Calculations on trigonal MgCd$_2$As$_2$ (space group P$\bar{3}$m1, trigonal) with MACE-MPA-0 (machine-learned potential) yield a C44 of 9.25 GPa, a Poisson's ratio ν$_H$ in the Hill approximation of 0.397, a longitudinal sound speed in the polycrystalline material of 3.252 km s⁻¹, an isotropic aggregate V$_S$ of 1.344 km s⁻¹ and an elastic Debye temperature θ$_D$ of 159.0 K.
With PBEsol+U, we obtain for tetragonal ordered Hf$_{0.5}$Zr$_{0.5}$IrAs (space group P$\bar{4}$m2, tetragonal) a C44 of 73.83 GPa, a Poisson's ratio ν$_H$ in the Hill approximation of 0.335, a longitudinal sound speed in the polycrystalline material of 4.680 km s⁻¹, an isotropic aggregate V$_S$ of 2.330 km s⁻¹ and an elastic Debye temperature θ$_D$ of 293.2 K.
Calculations on AgCuCdSiTe4 (space group I-4) with SevenNet-l3i5 (machine-learned potential) yield a C44 of 19.99 GPa, a Poisson's ratio ν$_H$ in the Hill approximation of 0.339, a longitudinal sound speed in the polycrystalline material of 3.258 km s⁻¹, an isotropic aggregate V$_S$ of 1.608 km s⁻¹ and an elastic Debye temperature θ$_D$ of 172.2 K.
With PET-MAD-S 1.6+D3(BJ) (machine-learned potential), we obtain for tetragonal CdZnGeSe$_4$ (space group I$\bar{4}$, tetragonal) a C44 of 23.12 GPa, a Poisson's ratio ν$_H$ in the Hill approximation of 0.290, a longitudinal sound speed in the polycrystalline material of 3.573 km s⁻¹, an isotropic aggregate V$_S$ of 1.942 km s⁻¹ and an elastic Debye temperature θ$_D$ of 220.4 K.
With GGA-PBEsol, we obtain for cubic Ta$_2$WTi (space group F$\bar{4}$3m, cubic) a C44 of 68.04 GPa, a Poisson's ratio ν$_H$ in the Hill approximation of 0.363, a longitudinal sound speed in the polycrystalline material of 4.428 km s⁻¹, an isotropic aggregate V$_S$ of 2.052 km s⁻¹ and an elastic Debye temperature θ$_D$ of 269.5 K.
Calculations on rhombohedral zinc cyanamide (space group R$\bar{3}$m, rhombohedral) with GGA-PBEsol yield a C44 of 10.09 GPa, a frequency of the highest optical mode at Γ in the computed cell of 2084 cm^-1 and a Poisson's ratio ν$_H$ in the Hill approximation of 0.380.
Calculations on tetragonal lanthanum orthophosphate (space group I4$_1$/a, tetragonal) with SevenNet-l3i5 (machine-learned potential) yield a C44 of 42.20 GPa, a Poisson's ratio ν$_H$ in the Hill approximation of 0.365, a longitudinal sound speed in the polycrystalline material of 5.977 km s⁻¹, an isotropic aggregate V$_S$ of 2.759 km s⁻¹ and an elastic Debye temperature θ$_D$ of 397.9 K. As measured, LaPO4 (monazite, P21/c) has a Poisson's ratio of 0.28.
With PET-OMat-S (machine-learned potential), we obtain for rhombohedral Hf$_2$Ru$_3$Ni (space group R$\bar{3}$m, rhombohedral) a C44 of 57.27 GPa, a Poisson's ratio ν$_H$ in the Hill approximation of 0.366, a longitudinal sound speed in the polycrystalline material of 4.780 km s⁻¹, an isotropic aggregate V$_S$ of 2.195 km s⁻¹ and an elastic Debye temperature θ$_D$ of 294.1 K.
With PET-OMat-S (machine-learned potential), we obtain for tetragonal MgTaAu$_2$ (space group I4/mmm, tetragonal) a C44 of 66.11 GPa and a Poisson's ratio ν$_H$ in the Hill approximation of 0.359.
Calculations on hexagonal ordered NdNiGe$_{0.5}$Si$_{0.5}$ (space group P$\bar{6}$m2, hexagonal) with PET-OMat-S (machine-learned potential) yield a C44 of 38.22 GPa, a Poisson's ratio ν$_H$ in the Hill approximation of 0.347, a longitudinal sound speed in the polycrystalline material of 4.356 km s⁻¹, an isotropic aggregate V$_S$ of 2.107 km s⁻¹ and an elastic Debye temperature θ$_D$ of 259.7 K.
Calculations on trigonal SnSi$_5$ (space group P3m1, trigonal) with PET-MAD-S 1.6 (machine-learned potential) yield a C44 of 39.24 GPa, a Poisson's ratio ν$_H$ in the Hill approximation of 0.255, an empirically estimated Vickers hardness of 6.703 GPa, a longitudinal sound speed in the polycrystalline material of 6.486 km s⁻¹, an isotropic aggregate V$_S$ of 3.720 km s⁻¹ and an elastic Debye temperature θ$_D$ of 436.7 K.
Calculations on rhombohedral ordered In$_{1.5}$Ga$_{0.5}$S$_{1.5}$Se$_{1.5}$ (space group R3, rhombohedral) with r2SCAN meta-GGA yield a C44 of 16.14 GPa, a Poisson's ratio ν$_H$ in the Hill approximation of 0.367, a longitudinal sound speed in the polycrystalline material of 4.388 km s⁻¹, an isotropic aggregate V$_S$ of 2.011 km s⁻¹ and an elastic Debye temperature θ$_D$ of 237.4 K.
Calculations on Al3BAs3Sb (space group P3m1) with GGA-PBEsol yield a C44 of 30.98 GPa, a Poisson's ratio ν$_H$ in the Hill approximation of 0.297, an empirically estimated Vickers hardness of 4.979 GPa, a longitudinal sound speed in the polycrystalline material of 5.244 km s⁻¹, an isotropic aggregate V$_S$ of 2.818 km s⁻¹ and an elastic Debye temperature θ$_D$ of 334.8 K.
Calculations on Sn4Ge2SeTe5 (space group P3m1) with PET-OMat-S (machine-learned potential) yield a C44 of 15.88 GPa, a Poisson's ratio ν$_H$ in the Hill approximation of 0.313, a longitudinal sound speed in the polycrystalline material of 2.677 km s⁻¹, an isotropic aggregate V$_S$ of 1.396 km s⁻¹ and an elastic Debye temperature θ$_D$ of 148.3 K.
Calculations on tetragonal Zn$_5$AuCu$_2$ (space group I4/mmm, tetragonal) with MACE-MPA-0 (machine-learned potential) yield a C44 of 43.51 GPa, a Poisson's ratio ν$_H$ in the Hill approximation of 0.354, a longitudinal sound speed in the polycrystalline material of 3.892 km s⁻¹, an isotropic aggregate V$_S$ of 1.849 km s⁻¹ and an elastic Debye temperature θ$_D$ of 255.6 K.
With SevenNet-l3i5 (machine-learned potential), we obtain for hexagonal Hf$_2$GeN (space group P6$_3$/mmc, hexagonal) a C44 of 79.62 GPa, a Poisson's ratio ν$_H$ in the Hill approximation of 0.336, a longitudinal sound speed in the polycrystalline material of 4.689 km s⁻¹, an isotropic aggregate V$_S$ of 2.332 km s⁻¹ and an elastic Debye temperature θ$_D$ of 314.8 K.